Computed values

ScYLi2Se3S (Pm, #6) / DFT-PBEsol (remark: doubtful) / direction-averaged optical dielectric constant: 7.557 / zero-frequency electronic refractive index (directional average): 2.749